{"compound": "Ni", "space_group": "Fm-3m", "system": "kink in the A step (close-packed, with a square microfacet) on the (111) surface, unreconstructed, from the vicinal (659) surface with kinks 8.6 Å apart and terraces 8.1 Å wide", "method": "LDA on rescaled PBEsol geometries", "remark": "the same calculation in r2SCAN+rVV10 missed its lab check", "kink formation energy [meV]": 200, "mean distance between thermal kinks (estimated at 25 °C for independent kinks) [nm]": 300, "mean distance between thermal kinks (estimated at 200 °C for independent kinks) [nm]": 17, "mean distance between thermal kinks (estimated at 400 °C for independent kinks) [nm]": 4.1}
{"compound": "Co", "space_group": "P6₃/mmc", "system": "step kink (close-packed steps, A/B alternating) on the (0001) surface, no reconstruction, from the (1̄ 3 2̄ 18) vicinal surface with 7.7 Å wide terraces and a kink-kink distance of 6.1 Å, average of A- and B-type steps", "method": "RPBE on rescaled PBEsol geometries", "remark": "the same calculation in r2SCAN+rVV10 missed its lab check", "kink formation energy [meV]": 184, "mean distance between thermal kinks (estimated at 25 °C for independent kinks) [nm]": 160, "mean distance between thermal kinks (estimated at 200 °C for independent kinks) [nm]": 11, "mean distance between thermal kinks (estimated at 400 °C for independent kinks) [nm]": 3.2}